{"formula": "antiparallel bilayer of Bi2SeTe2 in AbCaB BaCbA stacking", "case": "site letters run upward through the stack, cations lowercase and anions uppercase", "xc": "HSE06-D3(BJ) on r²SCAN+rVV10 geometries", "remark": "not checked against measurements; sensitive to the layer spacing, which this method didn't relax", "energy relative to AbCaB CbAcB stacking [meV per unit cell]": 212.32}